hydrogenated amorphous silicon carbonitride (SiCN:H) with 39% H (modelled as Si36N22C28H54), reaction Si-N + HBr → Si-Br + H-N of one molecule with one Si-N bond, at one 1.76 Å bond picked for a low transition state, with the attacked Si bonded to 1 H, 1 N and 2 C, and the leaving N to 3 Si at angles of 112° and 128° to the bond; r²SCAN+rVV10 (remark: not checked against measurements; the glass is a bond-switching model; the molecule is no longer intact at the start); energy of the unreacted molecule adjacent to the bond vs. the isolated molecule and guest-free glass -0.59 eV
porous organosilicate glass (SiCOH) with two methyl groups to three Si (modelled as Si27C18O45H54), reaction Si-CH3 + H2O → Si-OH + CH4 of one molecule with one Si-CH3 bond, at one 1.84 Å bond picked for a low transition state, with the attacked Si bonded to 3 O and 1 C, and the leaving C to 3 H and 1 Si at angles of 110°, 111° and 111° to the bond; PBE0-D3(BJ) on r²SCAN+rVV10 geometries (remark: not checked against measurements; the glass is a bond-switching model; includes a lasting rearrangement of the glass); energy of the unreacted molecule adjacent to the bond vs. the isolated molecule and guest-free glass -0.30 eV